DFT results

According to r2SCAN+rVV10, a loss peak (mostly the O-H stretch of hydrogen-bonded OH bonded to Si) in the infrared difference spectrum (after less before, reacting groups only, field normal to the surface, 20 cm-1 line width) of the step O-H* + SiMe3(NMe2) → O-SiMe3* + HNMe2 on β-Si3N4(0001) functionalized with OH at 6.0/nm² and NH at 6.0/nm² (1.5 nm² surface cell) (remark: not checked against measurements; the product may have lower forms) has an integrated IR intensity of a single line as high as the loss peak, per cell of 8.4 km/mol.

At the r2SCAN+rVV10 level, a loss peak (mostly the O-H stretch of hydrogen-bonded OH bonded to Ga and In) in the infrared difference spectrum (after less before, reacting groups only, field normal to the surface, 20 cm-1 line width) of the step O-H* + WF6 → O-WF5* + HF on amorphous InGaZnO4 with 6.9 OH per nm² (1.2 nm² cell) (remark: not checked against measurements; one small patch, and a learned potential made the glass; the product may have lower forms) shows an integrated IR intensity of a single line as high as the loss peak, per cell of 9.2 km/mol.

According to r2SCAN+rVV10, a loss peak (mostly the symmetric C-H stretch of CH3 bonded to Si) in the infrared difference spectrum (after less before, reacting groups only, field normal to the surface, 20 cm-1 line width) of the step O-SiMe3* + HfCl4 → O-HfCl3* + SiMe3Cl (earlier: SiMe3(NMe2) binds at O-H and loses NMe2 as HNMe2) on (101) surface of α-cristobalite SiO2 with 4.9 Q³ silanols/nm² (1.6 nm² surface cell) (remark: not checked against measurements; the product may have lower forms) has an integrated IR intensity of a single line as high as the loss peak, per cell of 2.1 km/mol.

At the r2SCAN+rVV10 level, a loss peak (mostly the Si-H stretch of SiH bonded to three Si) in the infrared difference spectrum (after less before, reacting groups only, field normal to the surface, 20 cm-1 line width) of the step Cl* + H* → HCl(g) (at the two atoms of one dimer (Si-Cl and Si-H)) on otherwise bare Si(001)-2×1 (2.4 nm² surface cell) (remark: not checked against measurements; the product may have lower forms) shows an integrated IR intensity of a single line as high as the loss peak, per cell of 12 km/mol.

At the r2SCAN+rVV10 level, a loss peak (mostly the O-H stretch of weakly hydrogen-bonded OH bonded to two Hf) in the infrared difference spectrum (after less before, reacting groups only, field normal to the surface, 20 cm-1 line width) of the step O-H* + (O)2HfCl2* → (O)3HfCl* + HCl (earlier: HfCl4 binds at O-H and loses Cl as HCl, then the grafted group loses Cl as HCl to another O-H; one surface proton had also moved) on hydroxylated m-HfO2(001) (7.6 μ-OH per nm²) (1.1 nm² surface cell) (remark: not checked against measurements; the product may have lower forms) shows an integrated IR intensity of a single line as high as the loss peak, per cell of 35 km/mol.